Simulation summary

compound, space group, method, result
Pd3Si, I-4, r²SCAN, unit cell dimension a 9.812 Å; c 4.756 Å
YRhGe, Pnma, r²SCAN, unit cell dimension a 6.925 Å; unit cell dimension b 4.293 Å; c 7.554 Å; density 7.822 g cm⁻³; avg. NN distance r_NN 2.688 Å; shortest interatomic contact 2.537 Å